Calculated properties

[PBEsol ΔSCF on r2SCAN+rVV10 geometries] OH-terminated amorphous SiO2 (4.1 OH nm⁻²), C atom (in C6H16N, which has no bond to the surface; bonded to 2 H, N and C; one of 3 alike) of reacted NEt3 (turned into C6H16N (with H from the slab, with no bond to the surface)), adsorbed at a surface density of 0.69 × 10¹⁴ per cm² (remark: not checked against measurements; one small patch, and a learned potential made the glass; the surface is metastable, as it has a lower form; other products may be lower): core-level C 1s binding-energy shift (relative to C bonded to 2 H, N and C in gaseous NEt3) = 0.64 eV
[PBEsol ΔSCF on r2SCAN+rVV10 geometries] HfO2(-111) (monoclinic, hydroxylated, 2.3 terminal OH nm⁻² + 2.3 bridging OH nm⁻²), C atom (in C5MoO5; bonded to O and Mo; C-O 1.14 Å, C-Mo 2.08 Å; one of 4 alike) of the adsorbed product of the step Mo(CO)6 → Mo(CO)5* + CO, adsorbed at a surface density of 0.76 × 10¹⁴ per cm² (remark: not checked against measurements; the product may have lower forms): core-level C 1s binding-energy shift (relative to C bonded to O and Mo in gaseous hexacarbonylmolybdenum) = -1.28 eV
[r2SCAN ΔSCF on r2SCAN+rVV10 geometries] bare Ru(0001), C atom (in C4H9S; bonded to 3 H and C) of reacted BuSH (split into C4H9S (on Ru) and H (on Ru)), coverage 0.99 per nm² (remark: not checked against measurements; other products may be lower): core-level C 1s binding-energy shift (relative to C bonded to 3 H and C in gaseous BuSH, after adding the adsorbate-free surface's work function) = -1.03 eV, initial-state part of the C 1s shift (relative to C bonded to 3 H and C in gaseous BuSH, after adding the adsorbate-free surface's work function) = 0.84 eV, final-state (screening) part of the C 1s shift (relative to C bonded to 3 H and C in gaseous BuSH, after adding the adsorbate-free surface's work function) = -1.87 eV
[HSE06 ΔSCF on r2SCAN+rVV10 geometries] clean α-Al2O3(0001) surface, C atom (bonded to 3 H and Si; C-Si 1.85 Å) of intact adsorbed SiMe2(NMe2)2, adsorbed at a surface density of 0.73 × 10¹⁴ per cm² (remark: not checked against measurements; at best metastable, as a reacted form is lower): C 1s core-level shift with respect to C bound to 3 H and Si in gaseous bis(dimethylamino)dimethylsilane = 0.03 eV